compound & symmetry & system & method & remark & Ea of diffusion along [001], formation energy included, stoichiometric material at 300 °C [eV] \\
\hline
MoSi2 & I4/mmm & Si_i center & DFT (PBEsol) & the same calculation in r2SCAN missed its lab check on diffusion in compounds; a lower path may exist; may not be converged with the cell's size & 7.80 \\